Compound & Functional & Remark & Result \\
\hline
Mg diffusion along the Σ11 (113)[1-10] symmetric tilt grain boundary in fcc Ir & r²SCAN & this method missed its lab check & substitutional Mg energy relative to the most stable Mg site there 0.00 eV; relative energy of the substitutional Mg–vacancy pair on Ir sites, referenced to the most stable Mg state there 0.93 eV \\
grain-boundary diffusion of Mg along the (11$\bar{2}$1)[1$\bar{1}$00] symmetric tilt boundary of hcp Ru & GGA-PBEsol & the same calculation in r2SCAN missed its lab check & substitutional Mg energy relative to the most stable Mg site there 0.00 eV; relative energy of the substitutional Mg–vacancy pair on Ru sites, referenced to the most stable Mg state there 1.78 eV \\
Mg GB diffusion in fcc Cu (along the Σ3(111)[1$\bar{1}$0] STGB) & RPBE & the same calculation in r2SCAN missed its lab check & substitutional Mg energy relative to the most stable Mg site there 0.00 eV; relative energy of the substitutional Mg–vacancy pair on Cu sites, referenced to the most stable Mg state there 0.87 eV \\